Calculated properties

[M − F]⁻ channel of gas-phase DEA to M = NbF₅(py), yielding NbF₄(py)⁻, py: pyridine by r2SCAN-D4//ωB97X-D3(BJ) (remark: not checked against measurements) => 0 K thermochemical limit for the reaction 4.30 eV